First-principles data

According to r²SCAN, ordered Hf₀.₂₅Zr₀.₇₅C (space group Pm-3m, cubic) has a Hf 5d orbital occupancy per atom of 2.7, a Zr 4d orbital occupancy per atom of 2.7, a C 2p orbital occupancy per atom of 3.3 and an occupied C 2p band center relative to the Fermi level of -2.63 eV. At the r²SCAN level, CaGe₂N₄Yb (space group I-4, tetragonal) shows a Ge 4p orbital occupancy per atom of 1.3, a mean energy of the filled germanium 4p states measured from the valence band edge of -6.80 eV, a N 2p orbital occupancy per atom of 4.4 and a mean energy of the filled nitrogen 2p states measured from the valence band edge of -5.27 eV. According to r2SCAN+rVV10, CsHHfTe₂ (space group P2₁/m, monoclinic) has a Cs 5p orbital occupancy per atom of 6.0, a mean energy of the filled cesium 5p states measured from the valence band edge of -8.32 eV, a Hf 5d orbital occupancy per atom of 2.7, a H 1s orbital occupancy per atom of 1.3, a mean energy of the filled hydrogen 1s states measured from the valence band edge of -2.56 eV and a Te 5s orbital occupancy per atom of 1.8. According to r2SCAN+rVV10, Br₃Ca₆NP₂ (space group C2/m, monoclinic) has a P 3p orbital occupancy per atom of 5.0, a mean energy of the filled phosphorus 3p states measured from the valence band edge of -0.70 eV, a N 2p orbital occupancy per atom of 4.9, a mean energy of the filled nitrogen 2p states measured from the valence band edge of -0.98 eV, a Br 4p orbital occupancy per atom of 5.7 and a mean energy of the filled bromine 4p states measured from the valence band edge of -4.37 eV. At the r²SCAN level, Ca₂Cu₃Ga₄Zn (space group P-4m2, tetragonal) shows a Cu 3d orbital occupancy per atom of 9.7, an occupied Cu 3d band center relative to the Fermi level of -3.32 eV, a Zn 3d orbital occupancy per atom of 9.9, an occupied Zn 3d band center relative to the Fermi level of -7.52 eV, a Ga 4s orbital occupancy per atom of 1.4 and an occupied Ga 4s band center relative to the Fermi level of -6.34 eV. According to r²SCAN, Ba₃Ge₂Zn₂ (space group C2/m, monoclinic) has a Ba 5p orbital occupancy per atom of 6.0, an occupied Ba 5p band center relative to the Fermi level of -14.03 eV, a Zn 3d orbital occupancy per atom of 10, an occupied Zn 3d band center relative to the Fermi level of -7.45 eV, a Ge 4s orbital occupancy per atom of 1.7 and an occupied Ge 4s band center relative to the Fermi level of -7.87 eV. According to r2SCAN+rVV10, SrTeS3 (space group P21/m) has a Te 5s orbital occupancy per atom of 1.9, a mean energy of the filled tellurium 5s states measured from the valence band edge of -11.47 eV, a Te 5p orbital occupancy per atom of 3.0, a S 3p orbital occupancy per atom of 4.9 and a mean energy of the filled sulfur 3p states measured from the valence band edge of -2.35 eV. At the r2SCAN+rVV10 level, AuBr₃H₃S (space group Pc, monoclinic) shows an Au 5d orbital occupancy per atom of 9.4, an occupied Au 5d band center relative to the Fermi level of -3.88 eV, a H 1s orbital occupancy per atom of 0.6, an occupied H 1s band center relative to the Fermi level of -7.58 eV, a S 3p orbital occupancy per atom of 4.0 and an occupied S 3p band center relative to the Fermi level of -6.60 eV.